Relaxed structures from a DFT study of these cases:
- an N vacancy with added H near the interface of Al2O3 on GaN(0001)
- an N vacancy near the interface of Al2O3 on GaN(0001)

They can include metastable forms and reference structures, such as a clean host or a free molecule. Learned potentials proposed many of the starting structures, and made any amorphous part.

A periodic cell (Al52Ga75H5N74O79, charge +1, net moment 1 μB), relaxed in r2SCAN:
285
Lattice="11.4785 0 0 -0.4415 11.47 0 -0.3313 -0.3754 23.6772" pbc="T T T"
N 7.861 5.496 0.033
N 0.795 10.085 0.031
N 8.74 2.454 0.101
N 2.53 4.002 0.068
N 10.952 4.784 0.112
N 6.965 8.553 0.147
N 6.543 0.17 0.226
N 0.335 1.681 0.172
N 4.753 6.265 0.155
N 1.688 7.063 0.239
N 3.909 9.365 0.182
N 10.045 7.831 0.29
N 9.156 10.885 0.284
Ga 5.163 1.481 0.658
Ga 2.159 2.185 0.671
Ga 10.477 3.004 0.748
Ga 7.358 3.735 0.66
Ga 4.322 4.467 0.724
Ga 2.547 10.623 0.732
Ga 8.303 0.731 0.843
Ga 1.225 5.243 0.773
Ga 9.576 6.002 0.79
Ga 6.559 6.749 0.761
Ga 3.487 7.572 0.801
Ga 0.344 8.356 0.82
Ga 5.673 9.826 0.818
Ga 10.968 11.333 0.787
Ga 8.685 9.081 0.881
N 2.116 2.185 2.642
N 5.191 1.44 2.655
N 10.51 2.966 2.705
N 7.407 3.727 2.667
N 4.329 4.492 2.686
N 1.238 5.259 2.719
N 9.621 6.013 2.744
N 6.542 6.786 2.725
N 3.448 7.562 2.742
N 2.546 10.617 2.702
N 10.961 11.368 2.734
N 8.295 0.69 2.773
N 0.361 8.327 2.759
N 8.732 9.088 2.806
N 5.655 9.854 2.758
Ga 3.438 0.931 3.322
Ga 0.36 1.691 3.336
Ga 5.651 3.213 3.313
Ga 2.569 3.961 3.285
Ga 7.85 5.496 3.347
Ga 4.774 6.273 3.335
Ga 6.514 0.184 3.355
Ga 8.735 2.483 3.356
Ga 10.951 4.743 3.35
Ga 1.684 7.041 3.358
Ga 10.067 7.799 3.377
Ga 6.964 8.568 3.395
Ga 3.876 9.356 3.359
Ga 0.803 10.107 3.393
Ga 9.187 10.881 3.387
N 2.589 3.942 5.23
N 6.525 0.181 5.31
N 3.431 0.926 5.291
N 0.355 1.684 5.304
N 8.752 2.467 5.32
N 5.659 3.222 5.283
N 10.961 4.739 5.317
N 7.868 5.514 5.308
N 4.774 6.292 5.298
N 1.681 7.033 5.316
N 10.078 7.799 5.338
N 6.979 8.587 5.343
N 3.874 9.353 5.319
N 0.792 10.091 5.347
N 9.195 10.876 5.341
Ga 8.297 0.676 5.945
Ga 5.192 1.446 5.93
Ga 2.113 2.192 5.934
Ga 7.418 3.735 5.937
Ga 4.333 4.5 5.885
Ga 1.272 5.225 5.893
Ga 9.636 6.013 5.944
Ga 6.548 6.794 5.933
Ga 3.442 7.563 5.928
Ga 5.644 9.868 5.944
Ga -0.078 -0.092 5.981
Ga 10.521 2.957 5.953
Ga 0.362 8.3 5.971
Ga 8.76 9.086 5.963
Ga 2.552 10.626 5.965
N -0.06 -0.097 7.947
N 8.297 0.663 7.901
N 5.165 1.464 7.88
N 2.073 2.3 7.924
N 10.519 2.944 7.928
N 7.394 3.745 7.892
N 4.235 4.544 7.855
N 9.65 6.006 7.912
N 6.558 6.815 7.884
N 3.433 7.583 7.892
N 0.376 8.265 7.942
N 8.788 9.081 7.92
N 5.639 9.883 7.895
N 2.532 10.665 7.921
Ga 2.296 4.255 8.172
Ga 6.508 0.211 8.538
Ga 8.709 2.44 8.531
Ga 5.585 3.254 8.479
Ga 4.78 6.307 8.474
Ga 6.991 8.623 8.506
Ga 3.872 9.399 8.534
Ga 3.406 0.998 8.572
Ga 0.363 1.673 8.631
Ga 7.84 5.525 8.554
Ga 1.737 7.115 8.648
Ga 10.08 7.782 8.598
Ga 0.804 10.085 8.614
Ga 9.203 10.878 8.572
Ga 10.793 4.681 8.659
N 5.666 3.256 10.398
N 4.813 6.345 10.397
N 7.005 8.68 10.437
N 6.494 0.254 10.482
N 3.405 0.922 10.525
N 8.756 2.442 10.466
N 7.828 5.536 10.516
N 10.082 7.748 10.549
N 3.864 9.376 10.473
N 9.227 10.887 10.518
N 0.359 1.633 10.632
N 10.855 4.726 10.579
N 1.712 7.043 10.594
N 0.81 10.014 10.577
Ga 7.421 3.711 11.044
Ga 1.206 5.223 10.966
Ga 5.162 1.528 11.147
N 2.693 3.982 11.091
Ga 4.52 4.595 11.083
Ga 6.543 6.894 11.071
Ga 3.523 7.595 11.103
Ga 8.783 9.116 11.098
Ga 5.646 9.932 11.055
Ga 8.281 0.662 11.172
Ga 10.473 2.895 11.177
Ga 2.551 10.606 11.207
Ga 2.123 2.116 11.286
Ga 9.528 6.032 11.312
Ga 0.336 8.251 11.29
Ga -0.51 11.261 11.303
H 2.655 4.056 12.116
H 8.314 0.602 12.704
O 0.986 5.038 12.828
O 6.605 7.408 12.833
O 4.819 1.935 12.907
O 7.318 3.358 12.86
O 4.854 4.809 12.945
O 3.906 7.515 12.892
O 9.09 8.971 12.923
O 5.346 10.009 12.867
O 1.774 2.4 13.127
O 10.361 2.987 13.092
O 9.031 6.134 13.148
O -0.243 10.723 13.095
O 2.561 10.859 13.087
O 0.226 7.865 13.179
Al 5.599 3.297 13.746
Al 8.157 7.689 13.682
Al 0.444 3.603 13.832
Al 5.317 8.401 13.815
Al 8.695 2.898 13.903
Al 4.056 6.081 13.929
Al 4.175 10.905 13.926
Al 0.815 6.377 13.955
Al 10.575 9.221 14.089
Al 1.128 11.167 14.321
Al 2.77 2.409 14.622
O 2.43 6.181 14.734
O 8.63 1.322 14.752
O -0.312 5.222 14.844
Al 9.325 5.734 14.938
O 6.971 8.633 14.859
O 5.508 0.492 15.01
O 4.089 3.588 14.987
O 4.26 9.435 14.965
O 5.088 6.881 15.074
O 9.641 7.627 15.106
O 3.007 0.744 15.248
O 0.393 0.798 15.193
O 6.643 2.981 15.221
O 8.962 4.013 15.194
O 0.702 9.644 15.232
O 9.434 10.251 15.225
Al 10.122 0.508 15.383
O 1.306 3.179 15.411
Al 7.005 1.173 15.6
O 7.524 5.947 15.661
Al 7.955 9.651 15.96
Al 6.506 7.33 16.141
Al 7.446 4.224 16.299
Al 4.482 0.841 16.508
Al 2.422 6.497 16.489
Al -0.162 5.06 16.647
O 7.236 11.102 16.567
Al 0.582 1.974 16.67
Al 4.332 3.966 16.721
Al 4.07 9.164 16.655
O 2.583 8.223 16.822
O 10.29 1.442 16.86
O 0.744 6.502 16.867
Al 0.975 9.11 16.888
O 9.726 5.829 16.968
Al 9.619 7.614 17.031
O 7.967 8.275 17.09
O 6.128 1.449 17.211
O 3.789 2.374 17.272
O 5.908 4.527 17.363
O 3.22 5.22 17.402
O 5.326 8.067 17.353
O 10.767 8.906 17.435
O -0.049 3.554 17.536
O 3.969 10.754 17.458
O 8.484 3.829 17.782
Al 7.128 0.38 18.09
O 1.489 1.4 18.131
Al 9.537 2.469 18.05
O 1.552 9.859 18.471
Al 9.049 5.368 18.704
O 8.472 1.197 18.778
Al 3.286 2.326 18.97
O 9.693 7.232 19.005
Al 5.065 7.682 19.066
Al 10.262 9.308 19.119
Al 1.522 -0.021 19.212
Al 5.881 4.642 19.196
O 2.121 3.685 19.345
O 8.67 10.127 19.348
O 5.893 10.797 19.254
O -0.64 11.023 19.31
Al 0.295 3.469 19.401
Al 2.915 5.328 19.367
O 4.636 6.015 19.416
O 1.659 6.647 19.446
O 3.736 8.813 19.422
Al 4.081 10.653 19.358
O 10.546 2.198 19.52
O 10.69 4.965 19.469
O 3.386 0.606 19.594
Al 1.935 8.449 19.649
Al 9.849 0.499 19.682
O 4.798 3.272 19.66
O 7.521 5.219 19.703
Al -0.203 6.674 19.824
O 6.496 8.095 19.935
Al 7.103 9.691 19.865
O 0.109 8.51 20.081
O 1.575 -0.281 21.136
O 6.726 2.081 21.331
O 0.53 3.622 21.312
O 3.034 5.143 21.295
O 3.973 10.622 21.318
O 9.316 0.625 21.415
O 3.399 2.287 21.541
Al 5.236 2.936 21.541
O 5.798 4.768 21.522
O 2.035 8.647 21.471
O 8.952 3.858 21.574
Al 7.595 5.132 21.643
O 10.785 6.326 21.564
O 7.234 9.76 21.636
Al 3.162 0.457 21.667
O 8.018 6.92 21.724
O 4.827 7.644 21.737
O 10.019 9.263 21.738
Al 0.47 9.59 21.759
Al 8.341 2.13 21.886
Al 2.231 3.645 21.855
Al 10.598 4.523 21.903
Al 6.629 8.069 21.883
Al 4.473 5.898 21.968
Al 3.662 9.004 22.003
Al 9.623 7.528 22.141
Al 8.757 10.476 22.142
H -0.026 1.279 22.828
H 6.25 -0.236 22.882
H 1.354 6.722 22.896
N 3.097 0.506 23.64
N 5.265 2.859 23.636

A periodic cell (Al52Ga75H5N74O79, charge +1, net moment 1 μB), relaxed in r2SCAN:
285
Lattice="11.4785 0 0 -0.4415 11.47 0 -0.3313 -0.3754 23.6772" pbc="T T T"
N 7.859 5.486 0.038
N 0.795 10.068 0.034
N 8.735 2.443 0.105
N 2.525 3.992 0.073
N 10.95 4.772 0.122
N 6.533 0.154 0.224
N 0.333 1.67 0.178
N 4.748 6.254 0.169
N 6.961 8.54 0.151
N 3.903 9.346 0.188
N 1.683 7.045 0.253
N 10.045 7.819 0.295
N 9.152 10.873 0.277
Ga 5.158 1.47 0.66
Ga 2.158 2.176 0.676
Ga 7.351 3.727 0.662
Ga 4.314 4.455 0.737
Ga 2.545 10.61 0.735
Ga 8.294 0.713 0.833
Ga 10.471 2.991 0.752
Ga 1.222 5.226 0.789
Ga 9.572 5.99 0.796
Ga 6.554 6.737 0.769
Ga 3.478 7.557 0.817
Ga 0.343 8.34 0.83
Ga 5.665 9.811 0.822
Ga 10.964 11.317 0.78
Ga 8.681 9.07 0.879
N 5.184 1.426 2.656
N 2.113 2.175 2.65
N 10.497 2.947 2.711
N 7.391 3.718 2.667
N 4.31 4.476 2.705
N 1.225 5.238 2.743
N 6.528 6.769 2.735
N 2.54 10.6 2.704
N 10.951 11.347 2.724
N 8.279 0.667 2.762
N 9.611 5.998 2.754
N 3.427 7.539 2.763
N 0.356 8.305 2.774
N 8.719 9.072 2.806
N 5.64 9.832 2.762
Ga 3.433 0.913 3.325
Ga 0.356 1.667 3.322
Ga 8.71 2.46 3.337
Ga 5.639 3.197 3.319
Ga 2.555 3.945 3.316
Ga 6.499 0.163 3.354
Ga 10.935 4.725 3.359
Ga 7.839 5.483 3.356
Ga 4.761 6.257 3.355
Ga 1.667 7.015 3.394
Ga 10.056 7.788 3.383
Ga 6.951 8.551 3.4
Ga 3.862 9.334 3.37
Ga 0.796 10.093 3.389
Ga 9.174 10.867 3.381
N 6.501 0.153 5.308
N 3.426 0.907 5.291
N 0.352 1.653 5.281
N 8.712 2.437 5.294
N 5.644 3.207 5.287
N 2.561 3.93 5.284
N 10.932 4.704 5.341
N 7.858 5.502 5.319
N 4.754 6.274 5.319
N 10.061 7.792 5.34
N 6.958 8.568 5.346
N 3.85 9.319 5.33
N 0.785 10.082 5.336
N 9.178 10.864 5.334
N 1.643 6.984 5.378
Ga 8.268 0.65 5.943
Ga 5.183 1.43 5.935
Ga 2.1 2.158 5.944
Ga 10.486 2.895 5.884
Ga 7.406 3.721 5.937
Ga 4.321 4.481 5.908
Ga 1.233 5.167 5.921
Ga 9.621 6.01 5.962
Ga 6.532 6.777 5.953
Ga 3.415 7.534 5.966
Ga 0.339 8.308 5.985
Ga 8.735 9.078 5.958
Ga 5.62 9.843 5.952
Ga 2.542 10.607 5.968
Ga 10.943 11.356 5.974
N 10.44 2.739 7.84
N -0.094 -0.103 7.934
N 8.251 0.634 7.9
N 5.171 1.453 7.886
N 2.082 2.173 7.912
N 7.411 3.742 7.892
N 4.285 4.515 7.858
N 9.662 6.051 7.919
N 6.552 6.794 7.902
N 3.378 7.545 7.928
N 0.326 8.386 7.936
N 8.733 9.11 7.912
N 5.607 9.858 7.902
N 2.532 10.631 7.921
H 10.54 3.702 8.137
Ga 8.652 2.397 8.539
Ga 5.626 3.235 8.499
Ga 2.554 3.944 8.498
Ga 4.767 6.298 8.5
Ga 6.961 8.609 8.52
Ga 6.483 0.18 8.554
Ga 3.434 0.925 8.582
Ga 0.359 1.625 8.632
Ga 7.885 5.517 8.567
Ga 10.038 7.878 8.592
Ga 3.85 9.36 8.551
Ga 0.788 10.13 8.623
Ga 9.175 10.887 8.578
Ga -0.167 5.432 8.724
Ga 1.638 7.182 8.698
N 5.638 3.272 10.42
N 4.797 6.344 10.417
N 6.996 8.681 10.449
N 6.49 0.27 10.502
N 3.401 0.949 10.532
N 8.749 2.475 10.461
N 2.599 4.009 10.459
N 7.843 5.547 10.521
N 10.084 7.788 10.547
N 3.866 9.405 10.486
N 9.219 10.907 10.524
N 0.346 1.659 10.607
N 10.935 4.804 10.555
N 0.805 10.054 10.583
N 1.738 7.101 10.668
Ga 7.4 3.737 11.049
Ga 10.489 2.973 11.103
Ga 4.392 4.579 11.061
Ga 1.286 5.266 11.072
Ga 6.533 6.882 11.079
Ga 3.539 7.63 11.131
Ga 8.771 9.135 11.112
Ga 5.647 9.944 11.072
Ga 8.284 0.692 11.179
Ga 5.148 1.541 11.173
Ga 2.122 2.235 11.189
Ga 2.545 10.636 11.217
Ga -0.072 -0.175 11.312
Ga 9.548 6.054 11.296
Ga 0.34 8.29 11.314
H 8.317 0.643 12.71
O 6.615 7.394 12.84
O 4.773 1.975 12.938
O 7.32 3.379 12.864
O 4.777 4.797 12.901
O 1.142 5.051 12.875
O 3.922 7.527 12.917
O 9.088 8.981 12.932
O 5.357 10.006 12.884
O 1.841 2.477 13.018
O 10.401 3.041 13.043
O 9.057 6.143 13.14
O -0.236 10.721 13.096
O 2.571 10.839 13.094
O 0.224 7.87 13.196
Al 5.609 3.33 13.744
Al 8.166 7.685 13.683
Al 0.514 3.606 13.795
Al 5.33 8.391 13.826
Al 8.737 2.916 13.873
Al 4.049 6.075 13.934
Al 4.179 10.89 13.946
Al 0.852 6.401 13.98
Al 10.578 9.221 14.097
Al 1.145 11.155 14.32
Al 2.864 2.414 14.498
O 8.662 1.343 14.739
O -0.278 5.234 14.834
O 2.452 6.221 14.772
Al 9.353 5.74 14.928
O 6.981 8.63 14.862
O 5.538 0.49 14.999
O 4.126 3.626 14.985
O 4.275 9.427 14.983
O 5.11 6.857 15.073
O 9.649 7.636 15.108
O 0.422 0.8 15.172
O 3.049 0.758 15.205
O 6.656 2.99 15.217
O 8.982 4.022 15.176
O 0.717 9.639 15.24
O 9.45 10.262 15.228
O 1.379 3.149 15.34
Al 10.15 0.521 15.375
Al 7.03 1.186 15.585
O 7.546 5.952 15.658
Al 7.969 9.653 15.954
Al 6.517 7.325 16.142
Al 7.464 4.229 16.285
Al 4.504 0.855 16.494
Al 2.44 6.515 16.517
Al 0.641 1.997 16.633
Al -0.136 5.093 16.642
O 7.256 11.108 16.555
Al 4.341 3.976 16.721
Al 4.087 9.173 16.673
O 10.333 1.479 16.835
O 0.748 6.556 16.856
O 2.606 8.235 16.852
Al 0.979 9.089 16.894
O 9.744 5.832 16.961
Al 9.623 7.617 17.034
O 7.975 8.282 17.093
O 6.151 1.456 17.2
O 3.812 2.379 17.269
O 5.921 4.534 17.361
O 3.219 5.219 17.417
O 5.338 8.063 17.358
O 10.765 8.913 17.439
O 0.045 3.585 17.506
O 3.983 10.771 17.46
O 8.505 3.828 17.767
Al 9.538 2.456 18.033
Al 7.136 0.374 18.077
O 1.518 1.4 18.118
O 1.556 9.855 18.476
Al 9.06 5.364 18.699
O 8.488 1.184 18.761
Al 3.291 2.318 18.958
O 9.696 7.223 19.005
Al 5.073 7.677 19.069
Al 10.272 9.313 19.121
Al 1.533 -0.021 19.205
Al 5.889 4.636 19.192
O 5.905 10.796 19.251
O -0.63 11.03 19.306
Al 0.312 3.473 19.381
O 2.139 3.676 19.364
Al 2.926 5.321 19.378
O 4.646 6.01 19.421
O 1.667 6.642 19.446
O 3.748 8.814 19.425
O 8.682 10.126 19.365
Al 4.091 10.655 19.363
O 10.558 2.206 19.492
O 10.705 4.962 19.451
O 3.394 0.604 19.603
Al 1.944 8.447 19.649
Al 9.861 0.505 19.681
O 4.806 3.268 19.662
O 7.532 5.205 19.704
Al -0.199 6.669 19.824
O 6.502 8.091 19.939
Al 7.11 9.687 19.866
O 0.113 8.505 20.081
O 1.579 -0.289 21.138
O 6.728 2.075 21.336
O 0.531 3.616 21.31
O 3.038 5.139 21.305
O 3.979 10.615 21.326
O 9.325 0.627 21.414
Al 5.235 2.931 21.541
O 5.802 4.763 21.532
O 2.04 8.638 21.471
O 3.406 2.281 21.555
O 8.957 3.85 21.579
Al 7.598 5.124 21.644
O 10.785 6.313 21.563
O 7.234 9.755 21.638
Al 3.165 0.451 21.669
O 8.02 6.912 21.729
O 4.83 7.635 21.743
O 10.024 9.254 21.741
Al 0.476 9.58 21.761
Al 8.342 2.125 21.892
Al 2.233 3.637 21.853
Al 10.603 4.511 21.911
Al 6.631 8.062 21.885
Al 4.476 5.89 21.981
Al 3.664 8.995 22.008
Al 9.627 7.519 22.144
Al 8.761 10.47 22.134
H -0.024 1.273 22.834
H 6.234 -0.256 22.88
H 1.35 6.699 22.91
N 3.092 0.494 23.645
N 5.26 2.851 23.645

A periodic cell (Al52Ga75H5N74O79, charge +1, net moment 1 μB), relaxed in r2SCAN:
285
Lattice="11.4785 0 0 -0.4415 11.47 0 -0.3313 -0.3754 23.6772" pbc="T T T"
N 7.881 5.503 0.042
N 0.808 10.095 0.038
N 8.763 2.468 0.115
N 2.541 4.012 0.079
N 10.971 4.794 0.131
N 6.983 8.562 0.148
N 6.562 0.186 0.227
N 0.351 1.696 0.197
N 4.768 6.272 0.167
N 3.924 9.376 0.186
N 1.702 7.071 0.254
N 10.06 7.837 0.296
N 9.173 10.898 0.287
Ga 5.177 1.49 0.665
Ga 2.175 2.2 0.693
Ga 7.374 3.744 0.671
Ga 4.333 4.473 0.734
Ga 2.559 10.636 0.734
Ga 10.494 3.019 0.776
Ga 1.243 5.251 0.795
Ga 9.594 6.01 0.806
Ga 6.579 6.758 0.761
Ga 3.504 7.584 0.804
Ga 0.357 8.367 0.828
Ga 5.693 9.841 0.809
Ga 10.983 11.345 0.798
Ga 8.322 0.744 0.851
Ga 8.703 9.093 0.883
N 5.206 1.45 2.661
N 2.129 2.208 2.671
N 10.53 2.99 2.737
N 7.423 3.736 2.677
N 4.337 4.495 2.7
N 1.256 5.276 2.748
N 6.564 6.798 2.723
N 3.469 7.578 2.748
N 5.682 9.873 2.748
N 2.554 10.636 2.702
N 10.976 11.386 2.747
N 8.317 0.709 2.781
N 9.641 6.02 2.765
N 0.373 8.34 2.769
N 8.749 9.102 2.81
Ga 3.453 0.946 3.333
Ga 5.669 3.22 3.322
Ga 2.582 3.978 3.325
Ga 4.799 6.277 3.323
Ga 3.901 9.387 3.336
Ga 6.536 0.202 3.358
Ga 0.373 1.706 3.365
Ga 8.754 2.499 3.377
Ga 10.973 4.764 3.394
Ga 7.864 5.504 3.356
Ga 1.703 7.064 3.361
Ga 10.078 7.811 3.39
Ga 6.979 8.58 3.393
Ga 0.815 10.12 3.401
Ga 9.201 10.896 3.397
N 6.55 0.207 5.311
N 3.441 0.944 5.301
N 0.364 1.702 5.334
N 8.78 2.493 5.342
N 5.674 3.227 5.289
N 2.59 3.975 5.298
N 7.875 5.518 5.312
N 4.803 6.289 5.277
N 1.719 7.071 5.332
N 10.082 7.809 5.346
N 6.988 8.599 5.34
N 3.906 9.399 5.284
N 9.207 10.892 5.35
N 11.006 4.777 5.389
N 0.801 10.099 5.355
Ga 3.511 7.603 5.846
Ga 5.206 1.454 5.941
Ga 4.361 4.507 5.901
Ga 1.322 5.281 5.907
Ga 6.564 6.805 5.937
Ga 5.67 9.898 5.941
Ga -0.067 -0.084 6.002
Ga 8.318 0.699 5.963
Ga 2.122 2.202 5.964
Ga 10.543 2.984 6.007
Ga 7.43 3.743 5.957
Ga 9.624 6.031 5.977
Ga 0.363 8.312 5.987
Ga 8.764 9.104 5.966
Ga 2.564 10.635 5.96
N 3.636 7.685 7.787
N 8.317 0.689 7.918
N 5.171 1.454 7.891
N 2.087 2.24 7.931
N 7.412 3.736 7.913
N 4.343 4.524 7.851
N 9.528 6.03 7.924
N 6.539 6.834 7.885
N 0.343 8.218 7.945
N 8.757 9.111 7.919
N 5.673 9.929 7.89
N 2.53 10.634 7.914
N -0.049 -0.116 7.962
N 10.54 2.991 7.981
H 2.669 7.559 8.065
Ga 5.641 3.221 8.514
Ga 2.621 3.996 8.524
Ga 4.796 6.298 8.484
Ga 6.974 8.636 8.517
Ga 3.925 9.459 8.54
Ga 6.534 0.232 8.562
Ga 3.418 0.941 8.582
Ga 8.739 2.457 8.566
Ga 7.786 5.53 8.577
Ga 9.996 7.798 8.597
Ga 0.809 10.02 8.623
Ga 9.203 10.888 8.589
Ga 0.349 1.664 8.651
Ga 10.752 4.767 8.728
Ga 1.063 6.543 8.674
N 5.6 3.245 10.438
N 4.747 6.314 10.393
N 6.961 8.667 10.447
N 6.461 0.247 10.508
N 3.379 0.911 10.531
N 8.71 2.432 10.5
N 2.562 3.967 10.476
N 7.767 5.53 10.537
N 1.633 6.952 10.542
N 10.029 7.734 10.548
N 3.831 9.361 10.462
N 9.198 10.875 10.532
N 0.32 1.61 10.638
N 0.785 9.977 10.578
N 10.789 4.697 10.688
Ga 3.435 7.567 11.044
Ga 7.365 3.709 11.066
Ga 4.352 4.556 11.072
Ga 1.169 5.152 11.076
Ga 6.469 6.877 11.08
Ga 8.743 9.104 11.109
Ga 5.605 9.921 11.08
Ga 8.252 0.648 11.198
Ga 5.118 1.512 11.185
Ga 2.098 2.186 11.197
Ga 10.434 2.865 11.215
Ga 2.517 10.591 11.207
Ga 9.472 6.019 11.335
Ga 0.304 8.205 11.264
Ga -0.527 11.236 11.306
H 8.283 0.576 12.73
O 6.54 7.41 12.834
O 7.297 3.355 12.882
O 4.75 4.782 12.907
O 1.125 4.992 12.89
O 3.836 7.508 12.854
O 9.048 8.948 12.93
O 5.278 10.021 12.882
O 4.736 1.947 12.961
O 1.828 2.431 13.026
O 10.386 2.958 13.136
O -0.272 10.678 13.095
O 2.52 10.822 13.074
O 8.979 6.133 13.168
O 0.202 7.814 13.156
Al 8.094 7.678 13.682
Al 5.592 3.311 13.759
Al 0.511 3.552 13.826
Al 5.246 8.41 13.807
Al 8.699 2.902 13.925
Al 4.007 6.081 13.904
Al 0.831 6.363 13.967
Al 4.11 10.937 13.971
Al 10.542 9.176 14.092
Al 1.11 11.1 14.3
Al 2.884 2.366 14.479
O 8.654 1.322 14.763
O -0.297 5.223 14.849
O 2.425 6.203 14.772
Al 9.326 5.748 14.943
O 6.942 8.638 14.859
O 5.555 0.475 15.017
O 4.129 3.588 14.992
O 5.059 6.882 15.045
O 4.212 9.439 14.978
O 9.642 7.634 15.113
O 3.093 0.7 15.175
O 0.434 0.756 15.19
O 6.664 2.976 15.225
O 8.962 4.031 15.202
O 0.696 9.585 15.225
O 9.43 10.247 15.223
Al 10.153 0.501 15.378
O 1.401 3.104 15.35
Al 7.035 1.172 15.607
O 7.508 5.955 15.659
Al 7.947 9.649 15.952
Al 6.479 7.33 16.126
Al 7.449 4.23 16.301
Al 4.521 0.845 16.51
Al 2.423 6.505 16.517
Al 0.645 1.981 16.639
O 7.255 11.102 16.58
Al 4.328 3.963 16.723
Al -0.163 5.098 16.656
Al 4.063 9.173 16.672
O 10.337 1.473 16.832
O 0.734 6.551 16.881
O 2.593 8.223 16.861
Al 0.963 9.07 16.892
O 9.717 5.843 16.967
Al 9.604 7.629 17.041
O 7.953 8.28 17.088
O 6.156 1.456 17.22
O 3.811 2.363 17.275
O 5.908 4.526 17.365
O 3.215 5.215 17.416
O 5.317 8.06 17.351
O 10.751 8.922 17.444
O 0.032 3.58 17.502
O 3.987 10.765 17.473
O 8.502 3.831 17.781
Al 9.554 2.466 18.029
Al 7.148 0.381 18.097
O 1.52 1.399 18.123
O 1.552 9.854 18.47
Al 9.057 5.371 18.706
O 8.501 1.198 18.767
Al 3.299 2.321 18.967
O 9.692 7.232 19.013
Al 5.075 7.686 19.069
Al 10.275 9.322 19.128
Al 1.54 -0.02 19.207
Al 5.891 4.641 19.194
O 5.912 10.807 19.267
O -0.623 11.036 19.319
Al 0.318 3.483 19.382
O 2.144 3.681 19.363
O 10.714 4.974 19.439
Al 2.929 5.329 19.379
O 4.649 6.017 19.422
O 3.751 8.822 19.436
O 8.687 10.137 19.365
Al 4.1 10.662 19.372
O 10.57 2.214 19.496
O 1.674 6.649 19.453
O 3.399 0.608 19.608
Al 9.871 0.517 19.687
O 4.814 3.271 19.669
O 7.531 5.215 19.708
Al 1.947 8.454 19.651
Al -0.195 6.677 19.821
O 6.505 8.102 19.938
Al 7.119 9.696 19.87
O 0.117 8.511 20.084
O 1.589 -0.277 21.143
O 6.746 2.091 21.347
O 0.541 3.631 21.313
O 3.048 5.149 21.307
O 3.989 10.631 21.332
O 9.338 0.641 21.421
Al 5.251 2.942 21.549
O 5.812 4.774 21.536
O 2.046 8.652 21.475
O 3.416 2.294 21.558
O 8.973 3.866 21.582
Al 7.61 5.136 21.646
O 10.792 6.322 21.562
O 7.251 9.765 21.641
Al 3.174 0.465 21.674
O 8.031 6.924 21.728
O 4.841 7.648 21.746
O 10.034 9.268 21.747
Al 0.484 9.597 21.765
Al 8.362 2.142 21.901
Al 2.243 3.65 21.859
Al 10.617 4.525 21.924
Al 6.643 8.075 21.885
Al 4.488 5.902 21.978
Al 3.674 9.009 22.004
Al 9.637 7.53 22.144
Al 8.775 10.486 22.143
H 6.27 -0.213 22.883
H -0.01 1.301 22.853
H 1.365 6.722 22.91
N 5.281 2.87 23.649
N 3.108 0.519 23.652
